Computed values

With GW (G0W0 from PBE), we obtain for ZrSeTe [P-3m1] a calculated electronic band gap of 0.00 eV. Calculations on TiCuAl6 [Fm-3m] with HSE03 yield a calculated electronic band gap of 0.00 eV. Calculations on L12 LaSn3 [Pm-3m] with GGA-PBEsol yield a calculated electronic band gap of 0.00 eV. In experiments on LaSn3 (Pm-3m), the band gap is 0 eV (a metal, no gap). With r²SCAN, we obtain for monoclinic TiAg2S3 [No. 9] a calculated electronic band gap of 1.28 eV. With HSE, we obtain for orthorhombic Al2TaHf [No. 65] a calculated electronic band gap of 0.00 eV. With TM, we obtain for α-GeSe [Pnma] (+0.5% uniaxial strain along [010]) a calculated electronic band gap of 0.94 eV. When unstrained GeSe (orthorhombic, Pnma) is measured, the band gap is 1.16 eV. With HSE12, we obtain for bismuth-I (+0.8% equibiaxial strain in (11-20)) a calculated electronic band gap of 0.00 eV. In the lab, unstrained Bi (R-3m) shows a smallest direct gap of 0.01 eV (semimetal, gap at L point, approximate). Calculations on BaHgAsH [P4/nmm] (-0.5% biaxial strain in the (001) plane) with HSE03 (remark: doubtful: it relaxed to a cell whose proportions differ from the given one's by over 8%) yield a calculated electronic band gap of 0.00 eV. With LDA, we obtain for hexagonal Fe3SnGe2 [No. 191] a calculated electronic band gap of 0.00 eV. With optB88-vdW+SOC, we obtain for zinc-blende mercury telluride a calculated electronic band gap of 0.00 eV. Measurements on it find a band gap of 0.0 eV (300 K). Calculations on trigonal RuZr2N3 [No. 164] (same cell size and shape as Zr2NbN3) with mTASK yield a calculated electronic band gap of 0.00 eV. With HSE, we obtain for hexagonal MgBa3O4 [No. 194] a calculated electronic band gap of 1.71 eV.